Formula, Symmetry, Case, Method, Remark, Result
tetragonal NaLiAl₂Se₄, "I-4, no. 82", -, rSCAN, -, E_form -1.23 eV atom⁻¹
NbCo2Ni, R-3m, -, vdW-DF2, doubtful: it includes the strain energy of another functional's geometry, E_form -0.16 eV atom⁻¹
orthorhombic Ni₃Cu₃Sn₂, "Pmmm, no. 47", "neutral Ni vacancy (next to 6 Cu, 2 Ni and 4 Sn), 32 atoms per supercell", HISS, -, DOS within ~0.4 eV of E_F 0.308 states/eV per atom
hexagonal Ru₂CoCu, "P-6m2, no. 187", "neutral Cu on the Co site, 36-atom supercell, elemental reference states", PBEsol, -, ΔE_f 0.86 eV
(101)-oriented tetragonal Ca₃W₂N₆ surface, "I4/mmm, no. 139", 7.6 Å slab, PBEsol, -, E_vac − E_VBM 4.38 eV
Pb7Se6Te, R-3m, "neutral Se-on-Pb antisite (site 3 of 4), 42-atom cell", r²SCAN, -, total spin moment m_s of the cell 2 μB; maximum spin magnetic moment on a single atom 0.592 μB
tetragonal Ba₈Bi₅Te, "I-4, no. 82", "Mn dopant on a Bi site (site 2 of 2), 1 out of 10", PET-OMat-S (machine-learned potential), -, substitution energy 3.65 eV
Nb2AuC, R3m, -, r²SCAN, -, a-axis length 3.150 Å; c-axis lattice parameter 20.89 Å; crystal density 10.96 g/cm³; nearest-neighbor distance averaged over all atoms 2.357 Å; minimum distance between any two atoms 2.172 Å
LaScGa2, P4/mmm, "Ba substituting for La, 1 in 8", r²SCAN, -, DOS within ~0.4 eV of E_F 0.601 states/eV per atom
orthorhombic NbFeIrNi, "Pmmm, no. 47", "Pt dopant on a Ni site, 1 out of 8", r²SCAN, -, a-axis length 3.780 Å; unit-cell parameter b 3.787 Å; c-axis lattice parameter 3.791 Å; average bond length at the dopant site (12 nearest neighbors) 2.719 Å; relative change in volume per atom 1.273 %
(001)-oriented cubic TlTaF₆ surface, "Fm-3m, no. 225", 9.4 Å slab, PBEsol, -, surface formation energy 0.05 J m⁻²
hexagonal Hf₃Ti₇Ga₃Sb₃, "P-62m, no. 189", "neutral Sb on the Hf site, 32-atom supercell, elemental reference states", PBEsol, -, ΔE_f 2.33 eV
Rh5Si3, Pbam, "(010) surface, 15.2 Å film", LDA, -, DOS within ~0.2 eV of E_F 0.575 states/eV per atom
monoclinic K₂OsBr₆ (potassium hexabromoosmate), "C2/m, no. 12", "(110) slab, 5.9 Å slab", HSE06, -, surface formation energy 0.05 J m⁻²
trigonal Sr₂Mg₆Zn₃, "P31m, no. 157", -, SOGGA, -, DOS within ~0.4 eV of E_F 0.613 states/eV per atom
tetragonal YPdAl₅, "P4/mmm, no. 123", "neutral Al vacancy (12-fold site), 28 atoms per supercell", mBEEF, -, DOS within ~0.4 eV of E_F 0.273 states/eV per atom
monoclinic KNaNb₂S₆, "Cm, no. 8", -, LDA, doubtful: the gap is so narrow that the bands may be crossed or inverted, calculated VBM–CBM gap 0.04 eV
MnPt6Ni5, P2/m, "(001) surface, 19.4 Å film", HISS, doubtful: it includes the strain energy of another functional's geometry, surface formation energy 1.41 J m⁻²
WHfTeS3, Cm, -, LDA, doubtful: it includes the strain energy of another functional's geometry, E_form -0.91 eV atom⁻¹
tetragonal Hf₅MoSi₄, "P4/m, no. 83", -, r2SCAN+SOC, -, DOS within ~0.4 eV of E_F 0.434 states/eV per atom
orthorhombic HfZrBi, "Pnma, no. 62", -, BLYP, -, calculated VBM–CBM gap 0.00 eV
hexagonal Ti₂PtNiAl₂, "P-6m2, no. 187", -, r²SCAN, -, DOS within ~0.4 eV of E_F 0.761 states/eV per atom
monoclinic Sc₆Se₂S₃, "C2/m, no. 12", "P dopant on a S site (site 2 of 2), 1 out of 9", PBEsol, -, substitution energy 0.62 eV
antiperovskite La₃AlN, "Pm-3m, no. 221", -, HSE06, -, DOS within ~0.4 eV of E_F 0.416 states/eV per atom
delafossite CuGaO2, R-3m, "(10-10) surface, 5.1 Å film", r2SCAN+D4, doubtful, electron work function 5.03 eV
PdCuZnAl, -, "slab cut parallel to the (110) plane, film thickness ~11 Å", optB86b-vdW, -, electron work function 4.91 eV
monoclinic TiAg₄, "C2/m, no. 12", "W dopant on a Ti site, 1 out of 6", HSE12, -, DOS within ~0.4 eV of E_F 0.460 states/eV per atom
(110)-oriented tetragonal Mg₂ZrRh surface, "P4mm, no. 99", 4.6 Å slab, rMS-RPBEl, -, electron work function 3.62 eV
Zr4NbNi5Sn5, R3m, "Ge substituting for Sn (site 5 of 5), 1 in 15", BEEF-vdW, doubtful: it includes the strain energy of another functional's geometry, substitution energy -0.14 eV
CoPt3, Pm-3m, "(111) surface, 11.1 Å film", optB86b-vdW, doubtful: it includes the strain energy of another functional's geometry, surface formation energy 2.02 J m⁻²
PtCoO₂ delafossite, -, "Cu dopant on a Pt site, 1 out of 7", r²SCAN, -, substitution energy 0.11 eV
YZr5Ti6Ir6, Cm, middle pair, SevenNet-l3i5 (machine-learned potential), "doubtful: the cell, or its vacuum, may be too small for this result", pair binding energy (negative = bound) 0.013 eV